{"formula": "SnHf5N8", "sg": "R-3m", "xc": "DFT (PBEsol)", "remark": "doubtful: it includes the strain energy of another functional's geometry", "formation energy from the elements [eV per atom]": -1.49}
{"formula": "CdPbSe2", "sg": "R-3m", "xc": "DFT (PBE)", "formation energy from the elements [eV per atom]": -0.52}
{"formula": "MoVCl4", "sg": "P2/m", "xc": "rev-vdW-DF2", "formation energy from the elements [eV per atom]": -0.91}
{"formula": "BiRbTe2", "sg": "P63/mmc", "xc": "DFT (PBE)", "remark": "doubtful: it includes the strain energy of another functional's geometry", "formation energy from the elements [eV per atom]": -0.60}
{"formula": "BST50 (BaSrTi2O6)", "sg": "Fm-3m", "xc": "r2SCAN meta-GGA", "formation energy from the elements [eV per atom]": -3.47}
{"formula": "V2CdLi2O7", "sg": "I4/mmm", "xc": "PBE+U", "formation energy from the elements [eV per atom]": -2.12}
{"formula": "TaSi3C4", "sg": "Pm", "xc": "DFT (PBE)", "remark": "doubtful: it includes the strain energy of another functional's geometry", "formation energy from the elements [eV per atom]": 0.56}
{"formula": "Ti5Ta3Si8", "sg": "Pmm2", "xc": "DFT (PBEsol)", "remark": "doubtful: it includes the strain energy of another functional's geometry", "formation energy from the elements [eV per atom]": -0.49}
{"formula": "TaTiGe2", "sg": "P4/mmm", "xc": "SCAN", "remark": "doubtful: it includes the strain energy of another functional's geometry", "formation energy from the elements [eV per atom]": -0.22}
{"formula": "AlGa6N7", "sg": "C2/m", "xc": "SevenNet-0 (machine-learned potential)", "formation energy from the elements [eV per atom]": -0.27}
{"formula": "Cu4PtNi2Al", "sg": "R-3m", "xc": "PET-OMat-S (machine-learned potential)", "formation energy from the elements [eV per atom]": -0.14}
{"formula": "W3MoTe8", "sg": "Pm", "xc": "DFT-LDA", "remark": "doubtful: it includes the strain energy of another functional's geometry", "formation energy from the elements [eV per atom]": -0.16}